InGa3As2Sb2 (P3m1, #156), neutral antimony-on-arsenic antisite defect (next to 3 Ga and 1 In), under +1.6% of biaxial strain in the (0001) plane, 32-atom cell, from the pure elements / PBE / formation energy 0.12 eV
TiVO4 (I-4m2, #119), (100) face, 7.5 Å film / PBEsol / work function 4.66 eV